| Crystal | System | Method | Remark | Hf 4f7/2 core ionization energy (relative to the vacuum level of the surface with no adsorbate, calibrated using one experimental peak) [eV] |
|---|---|---|---|---|
| pristine (-111) facet of m-HfO2 | surface Hf atom (bonded to 6 O, and to Br of the adsorbate; 1.1 Å below the adsorbate-free surface's top heavy atom) beside intact adsorbed HBr, coverage 0.76 × 10¹⁴ cm⁻² | HSE06 ΔSCF on r2SCAN+rVV10 geometries | its lab check passed, but had no case like this; its calibration, in a metal, may not carry over; at best metastable, as a reacted form is lower; less sure for a transition metal in a compound | 21.84 |